BLYP run on orthorhombic AlZnCuTi (Pmmm, #47) finished: enthalpy of formation = -0.2 eV atom⁻¹
rVV10 run on TaGaOCl4 (C2) finished: enthalpy of formation = -1.7 eV atom⁻¹
r²SCAN+D3(BJ) run on monoclinic ordered La2Te0.5Se1.5S (Pm, #6) finished: enthalpy of formation = -2.2 eV atom⁻¹
LAK run on rhombohedral ordered Sn0.5Ge0.2Si0.3 (R3m, #160) (remark: doubtful: it includes the strain energy of another functional's geometry) finished: enthalpy of formation = 0.2 eV atom⁻¹
PET-OMat-S (machine-learned potential) run on tetragonal ordered Ta1.5Nb0.5Mo (P4/mmm, #123) finished: enthalpy of formation = -0.1 eV atom⁻¹
PBEsol+SOC run on KAg3SnSe4 (P-43m) finished: enthalpy of formation = -0.3 eV atom⁻¹
DFT (PBEsol) run on tetragonal AlSb2O4Br (P4/mmm, #123) finished: enthalpy of formation = -1.7 eV atom⁻¹
BEEF-vdW run on trigonal TiSn2Te6 (P-3m1, #164) finished: enthalpy of formation = -0.3 eV atom⁻¹
mBEEF run on cubic ZnBa2SeO6 (Fm-3m, #225) finished: enthalpy of formation = -1.9 eV atom⁻¹
RPA@r²SCAN run on trigonal Mg2CaP2O8 (P-3, #147) finished: enthalpy of formation = -2.9 eV atom⁻¹
hybrid DFT (HSE06) run on orthorhombic PtY2Si (Amm2, #38) finished: enthalpy of formation = -1.2 eV atom⁻¹
MACE-MPA-0 (machine-learned potential) run on cubic GaPO4 (F-43m, #216) finished: enthalpy of formation = -2.2 eV atom⁻¹ [experimental value: GaPO4 (trigonal, P3121): formation enthalpy = -1413 kJ/mol, or -2.441 eV/atom]
HSE06+D3(BJ) run on rhombohedral ordered GaTe0.5S0.5 (R3m, #160) finished: enthalpy of formation = -0.5 eV atom⁻¹
BEEF-vdW run on orthorhombic WVN (Imma, #74) finished: enthalpy of formation = -0.5 eV atom⁻¹
DFT (PBEsol) run on rhombohedral Sn3C (R-3m, #166) finished: enthalpy of formation = 0.5 eV atom⁻¹
MACE-MPA-0 (machine-learned potential) run on orthorhombic InAl4P3Se3 (Pmm2, #25) finished: enthalpy of formation = -0.7 eV atom⁻¹
r²SCAN+D3(BJ) run on triclinic ordered ZnTe0.5S0.5 (P1, #1) finished: enthalpy of formation = -0.6 eV atom⁻¹
r²SCAN+D3(BJ)-ATM run on triclinic AgNbTaCl12 (P1, #1) finished: enthalpy of formation = -1.4 eV atom⁻¹
r²SCAN-L run on Ta2Mo5 (I4/mmm) finished: enthalpy of formation = -0.1 eV atom⁻¹
MACE-MPA-0 (machine-learned potential) run on Ti2TaPd (P4/mmm) finished: enthalpy of formation = -0.3 eV atom⁻¹
TM run on W2TaMo3 (P4mm) finished: enthalpy of formation = -0.1 eV atom⁻¹
DFT (r2SCAN) run on Rb2NaTiOF5 (I4mm) finished: enthalpy of formation = -3.3 eV atom⁻¹
vdW-DF2 run on Al3NP2 (Imm2) finished: enthalpy of formation = -1.0 eV atom⁻¹
AM05 run on Al8P4As3Sb (P3m1) finished: enthalpy of formation = -0.4 eV atom⁻¹
DFT (PBEsol) run on orthorhombic ordered In0.5Ga0.5Te (Pmn21, #31) finished: enthalpy of formation = -0.2 eV atom⁻¹
MS-PBEl run on rhombohedral SnSc2O (R-3m, #166) finished: enthalpy of formation = -1.7 eV atom⁻¹
DFT (r2SCAN) run on monoclinic Ta2Mo2C3 (C2/m, #12) finished: enthalpy of formation = -0.5 eV atom⁻¹
DFT (PBEsol) run on monoclinic ordered Sr0.5Ca0.5SnTe0.5S1.5 (Pm, #6) finished: enthalpy of formation = -1.2 eV atom⁻¹
DFT (PBEsol) run on orthorhombic Fe3Ni (Pmmm, #47) (remark: doubtful) finished: enthalpy of formation = 0.0 eV atom⁻¹
RPA@r²SCAN run on NbVB4 (Pmmm), 1 + 1 superlattice finished: enthalpy of formation = -0.7 eV atom⁻¹
WC run on CaRuGa2 (P4/mmm) finished: enthalpy of formation = -0.4 eV atom⁻¹
PET-OMAD-S (machine-learned potential) run on hexagonal ordered ScSb0.5P0.5 (P63/mmc, #194) finished: enthalpy of formation = -1.3 eV atom⁻¹